According to RPBE//rev-vdW-DF2, CCH2CH2CO adsorbed on Ru(0001) (remark: the same calculation in rev-vdW-DF2 missed its lab check) has an energy of formation from CH4(g), H2O(g) and H2(g) of 4.51 eV.